First-principles data

Crystal; Symmetry; System; Theory; Remark; Result
half a monolayer of O in threefold-hollow sites on Mo(110), 2×1; -; band of the antisymmetric deformation of CH3 bonded to N (3 modes per cell) at the reacting site after the step SiMe3(NMe2) → SiMe3* + NMe2*, cell covering 1.1 square nanometres; rev-vdW-DF2; "such values missed their lab check in r2SCAN+rVV10; the product may have lower forms"; ω_harm (intensity-weighted mean) 1434 cm-1
ordered Hf0.5Zr0.5O2; Pc, monoclinic; H–La defect pair (H_i–La_Zr), polar orthorhombic phase, Hf and Zr in alternate (001) planes, charge 0, C1 symmetry, local vibrational mode: the highest of 2, mainly a stretch of O-H; PBEsol at r²SCAN's lattice; -; harmonic frequency 3361 cm-1
hydroxylated alpha-Al2O3 (0001) carrying 15.3 × 10¹⁴ bridging OH/cm²; -; "band of the rock of CH3 bonded to Si (mixed with the antisymmetric Si-C stretch of CH3 bonded to Si; the 3rd highest in wavenumber of 3 such; 2 modes per cell) at the reacting site before the step O-SiMe3* + TiCl4 → O-TiCl3* + SiMe3Cl (earlier: SiMe3(NMe2) binds at O-H and loses NMe2 as HNMe2), cell covering 1.4 square nanometres"; r²SCAN+rVV10; such values missed their lab check in r2SCAN+rVV10; ω_harm (intensity-weighted mean) 659 cm-1
(-111) facet of monoclinic HfO2 hydroxylated to 2.3 terminal and 2.3 bridging OH sites per nm²; -; "band of the Zr-O stretch of O bonded to two Hf and Zr (mixed with the skeletal bend at Hf bonded to Cl and six O; one mode per cell) at the reacting site after the step O-H* + ZrCl4 → O-ZrCl3* + HCl, cell covering 1.3 square nanometres"; rev-vdW-DF2; "such values missed their lab check in r2SCAN+rVV10; the product may have lower forms"; harmonic vibrational frequency 635 cm-1